An In atom (with a share of the trapped electrons; neighbours O at 2.17, 2.22, 2.28 and 2.42 Å; nearest metal Zn at 2.64 Å; 1.41 Å from the defect) at an O vacancy (charge 0; the missing O was bonded to 2 In and 2 Zn; nearest metals In at 1.4 Å, Zn at 2.0 Å, Zn at 2.0 Å, Zn at 3.3 Å and Ga at 3.3 Å) in amorphous InGaZnO4 (cooled at 270 K/ps) was studied in LAK on r2SCAN geometries (remark: such values missed their lab check, which had only other elements; a learned potential made the glass; the structure isn't a minimum in HSE06; includes a lasting rearrangement of the glass; the sign means little, as η is near 1), where its nuclear quadrupole interaction constant C_Q(¹¹⁵In) equals 174 MHz and its quadrupolar asymmetry parameter η<sub>Q</sub> equals 0.92.

An In atom (bonded to 6 O at 2.13 to 2.26 Å) in amorphous In<sub>2</sub>O<sub>3</sub> (defect-free, quenched sample 4) was studied in LAK on r2SCAN geometries (remark: such values missed their lab check, which had only other elements; a learned potential made the glass), where its nuclear quadrupole interaction constant C_Q(¹¹⁵In) equals 118 MHz.

Within LAK on r2SCAN geometries, an In atom (bonded to 5 O at 2.06 to 2.24 Å) in In-Zn-O in the amorphous phase (In:Zn at. ratio 1:1) (defect-free, quenched sample 2) (remark: such values missed their lab check, which had only other elements; a learned potential made the glass) is found to have a nuclear quadrupole interaction constant C_Q(¹¹⁵In) of 288 MHz.